Simulation summary

Within PBE0-D3(BJ) on r2SCAN+rVV10 geometries, the reaction Si-O + NH3 → Si-NH2 + H-O of one molecule with one Si-O bond in amorphous ZrSiO₄ network (local environment of one typical 1.64 Å bond: 4 O around the attacked Si, 1 Si and 2 Zr around the leaving O, whose remaining bonds make 113° and 132° with that bond) (remark: barely checked against measurements; a learned potential made the glass; other bonds change too; probably about 0.2 eV too low, to judge by coupled cluster on molecules; the search is unsure in glasses with a metal; includes the molecule's move from another atom, where it may react more easily) is found to have an E_act with respect to the molecule's most favorable state next to the bond of 3.13 eV. An O atom (bonded to 2 Ga and 1 Zn; 3.70 Å from the defect) at an O vacancy with one H 3.1 Å away (charge -1; as H on metal; the missing O was bonded to 1 In, 1 Ga and 2 Zn; the metals nearest to the vacant site are In at 1.7 Å, In at 2.1 Å, Zn at 2.2 Å, Ga at 2.7 Å and Zn at 3.2 Å) in amorphous In-Ga-Zn oxide (In:Ga:Zn = 1:1:2) was studied in HSE06 on r2SCAN geometries (remark: such values missed their lab check; a learned potential made the glass; metals trap two of the electrons, and in HSE06 such forms are almost never as stable as charge +1; includes a lasting rearrangement of the glass), where its ¹⁷O C_Q equals 4.44 MHz. S on Si's site in zinc-blende SiGe in F-43m (an ordered alloy, charge +1, spin 1/2, about Td symmetry, nucleus: Ge with 4 Si at 2.39 to 2.40 Å, 3.93 Å from the atom with the most spin, mean of 12 alike) was studied in r2SCAN on HSE06 geometries, where its Voronoi spin population of the atom equals 0.003 electrons. Within r2SCAN + Landauer transport, Co at the Σ9 (114)[1-10] symmetric tilt grain boundary in fcc Rh (substituting for Rh, 0.82 solute atoms per nm²) (remark: this method missed its lab check on pure metals' clean boundaries; what a magnetic solute adds depends strongly on the functional; may not be converged) is found to have a ΔRA relative to the clean boundary of 0.021 fΩ m², a Sharvin-corrected specific resistance of 0.430 fΩ m², an electron reflection coefficient R (mean) of 50.5 % and a Landauer conductance per unit area of 1.175 ×10¹⁵ S/m². Within r2SCAN+rVV10, the ligand transfer F* + Al(CH3)2(OCH3) → OCH3* + AlF(CH3)2, which hands OCH3 to a top Li atom (originally bonded to 5 F) on LiF(100) (1.18 nm² cell) (remark: this method missed its lab check on barriers; a lower path may exist) is found to have an E_a from the adsorbed state of 1.41 eV, a saddle-point energy relative to the separated reactants of -0.16 eV, a transition-state energy relative to the adsorbed products of 0.86 eV and a highest overall barrier between any state and a later state, with the desorption step counted of 1.99 eV. A C atom (bonded to 3 H and C; C-C 1.52 Å; one of 2 alike) of intact adsorbed tBuNH2 on Ir(111), with a quarter layer of O in fcc hollows (2×2) (coverage 0.98 per nm²) was studied in PBEsol ΔSCF on r2SCAN+rVV10 geometries (remark: its lab check passed, but had no case like this), where its E_B(C 1s) (E_F = 0, calibrated to one experimental line) equals 284.29 eV. interstitial hydrogen in amorphous indium tin zinc oxide (In:Sn:Zn = 3:1:2) (145-atom cell, configuration 5, Fermi energy at the conduction band edge, ½H₂ reference) was studied in HSE06 (relaxed in HSE06) (remark: a learned potential made the glass; the activation energy is too high, to judge by measurements on In-Ga-Zn oxides), where its formation energy of the most stable site plus percolation barrier for migration, charge +1 equals -0.23 eV. Within HSE06, the Mg_Ti–V_O complex in rutile titania (charge -1, spin 1/2, about C1 symmetry, nucleus: O with 2 Ti at 1.83 to 1.97 Å and 1 Mg at 1.97 Å, 1.97 Å from the atom with the most spin) (remark: the sign means little, as η is near 1) is found to have a ¹⁷O nuclear quadrupole coupling e²Qq/h of -1.94 MHz and an EFG asymmetry parameter η of 0.92. Within r2SCAN, a Ga atom (bonded to 4 O; 3.92 Å from the defect) at an O vacancy (charge +2; the missing O was bonded to 1 In, 1 Ga and 2 Zn; nearest metals Zn at 1.5 Å, Ga at 2.3 Å, In at 2.4 Å, Ga at 3.2 Å and Zn at 3.3 Å) in low-density a-InGaZnO₄ (ρ = 5.53 g/cm³) (remark: such values missed their lab check; a learned potential made the glass; the sign means little, as η is near 1) is found to have a ⁷¹Ga quadrupole coupling constant (C_Q) of 13.8 MHz and an EFG asymmetry parameter η of 1. Within optB88-vdW//rev-vdW-DF2, the reaction SiH3CH3* → CH3* + SiH3* on Si-terminated tetragonal MoSi2(112) precovered with 1.8 C6H6 per nm² (1.65 nm² cell) (remark: the same calculation in rev-vdW-DF2 missed its lab check on clean surfaces' barriers; an adsorbed state may be short-lived) is found to have a reverse activation energy relative to the separately adsorbed products of 2.27 eV. Ag on Zn's site next to N on O's site in wurtzite ZnO in P63mc (charge +2, spin 1, about Cs symmetry, nucleus: O with 1 N at 1.26 Å and 2 Zn at 2.11 Å, 1.26 Å from the atom with the most spin) was studied in PBEsol on HSE06 geometries, where its isotropic ¹⁷O hyperfine constant A_iso equals -8.54 MHz, its uniaxial hyperfine constant b of the oxygen-17 nucleus (A∥ = a + 2b) equals 18.5 MHz, its ¹⁷O nuclear quadrupole coupling e²Qq/h equals -7.32 MHz and its Voronoi spin population of the atom equals 0.413 electrons. Within binary-encounter-Bethe (BEB) theory on G0W0 levels//ωB97X-D3(BJ), gaseous Zr(NH2)4 (name: tetraamidozirconium) (remark: not checked against measurements) is found to have an electron-impact ionisation rate coefficient for Maxwellian electrons at kT = 2 eV of 7.4e-16 m³/s, an electron-impact ionisation rate coefficient for Maxwellian electrons at kT = 3 eV of 5.1e-15 m³/s, an electron-impact ionisation rate coefficient for Maxwellian electrons at kT = 5 eV of 2.8e-14 m³/s and an electron-impact ionisation rate coefficient for Maxwellian electrons at kT = 10 eV of 1.3e-13 m³/s.